Computed values

Cr3N4Ti [Pm-3m, no. 221] | PBEsol (remark: not the ground state) | volume: 8.7 Å³ per atom
TiNiAs [P63/mmc], on the lattice of HfNiAs | PBEsol | density of states within about 0.2 eV of the Fermi level: 0.840 states/eV per atom | largest spin moment on one atom: 0.000 μB
Re3Sn [Pm-3n, no. 223] | WC | density of states within about 0.2 eV of the Fermi level: 1.027 states/eV per atom
MoTaW2 [Immm, no. 71], at p = 16 GPa | HSE06 | volume: 15.4 Å³ per atom